Compound; Symmetry; System; Functional; Result
Cr6SnPb; Pm-3; -; RPA@r2SCAN; formation energy per atom 0.32 eV per atom
C18H12Br4; P-1; at 8 GPa; r2SCAN+D3(BJ); "longest C bond length in the first coordination shell 1.425 angstrom; relative volume change -25.48 %"
PtTaS2Te2; P3m1; -; rev-vdW-DF2; formation energy per atom -0.49 eV per atom
Zr2Ru3NiSi2Ge; Amm2; -; r²SCAN; electronic DOS in a window of about ±0.2 eV centered on the Fermi energy 0.586 states/eV per atom